Simulation summary

formula & symmetry & system & theory & total magnetic moment per atom [μB per atom] \\
\hline
V$_2$K$_2$CsF$_9$ & P6$_3$/mmc & - & PBE+U & 0.29 \\
Cr$_2$F$_3$Cl$_3$ & - & two-dimensional (2D) nanosheet, uniaxial ΔL/L$_0$ = +1.6% along the in-plane direction orthogonal to a shortest lattice vector & DFT (PBE) & 0.75 \\
Bi2RuAlO6 & R-3 & - & TPSS & 0.10 \\
Cu2TiPd & P4/mmm & - & DFT (LDA) & 0.06 \\